First-principles data

LaRh4As3 (space group P4/mmm) by r2SCAN → calculated band gap 0.00 eV
orthorhombic YBiS3 (space group Pnma, orthorhombic) by HSE06 → calculated band gap 2.34 eV
Cs4ZnSbCl3 (space group P3m1) by HSE06 → calculated band gap 1.23 eV
RuPI (space group P213) by r2SCAN → calculated band gap 0.31 eV
orthorhombic Sr2NiH4 (space group Pnma, orthorhombic) by DD-r2SCANH with spin-orbit coupling → calculated band gap 2.52 eV
CrOF (space group P3m1) by HSE06 → calculated band gap 4.06 eV
rhombohedral TlLuF6 (space group R-3, rhombohedral) by HSE06 → calculated band gap 5.79 eV
orthorhombic CrVN2 (space group Pmm2, orthorhombic) by r2SCAN+rVV10 → calculated band gap 0.00 eV
cubic LiReO4 (space group F-43m, cubic) by HSE06 → calculated band gap 5.96 eV
orthorhombic LaCuTiO4 (space group Cmme, orthorhombic) by r2SCAN → calculated band gap 1.06 eV
IrSCl (space group P63mc) by HSE06 → calculated band gap 2.77 eV
monoclinic SrZrGeO5 (space group C2/c, monoclinic) by r2SCAN+rVV10 → calculated band gap 4.35 eV
Tl3ScF6 (space group P4/mnc) by HSE06 → calculated band gap 4.39 eV
trigonal BaSrHg2O4 (space group P-3m1, trigonal) by r2SCAN+rVV10 → calculated band gap 2.82 eV
monoclinic ReSeBr3 (space group C2/m, monoclinic) by HSE06 → calculated band gap 0.74 eV
orthorhombic CuMnCrO4 (space group Imma, orthorhombic) by r2SCAN → calculated band gap 0.45 eV
monoclinic LuHf2TaO8 (space group C2, monoclinic) by HSE06 → calculated band gap 5.34 eV
rhombohedral Na3CuC4 (space group R3m, rhombohedral) by HSE06 with spin-orbit coupling → calculated band gap 3.52 eV
monoclinic La3N2Br3 (space group C2/m, monoclinic) by HSE06 → calculated band gap 2.72 eV
rhombohedral Li4Ba5Cd2S9 (space group R-3m, rhombohedral) by r2SCAN+rVV10 → calculated band gap 0.93 eV
tetragonal CaIn2Te4 (space group I-4, tetragonal) by HSE06 → calculated band gap 2.24 eV
cubic LuCo4Ge7 (space group P-43m, cubic) by r2SCAN → calculated band gap 0.00 eV
Gd2Re3Ru (space group P63/mmc) by r2SCAN → calculated band gap 0.00 eV
monoclinic KBa2Te3 (space group C2/m, monoclinic) by HSE06 → calculated band gap 1.73 eV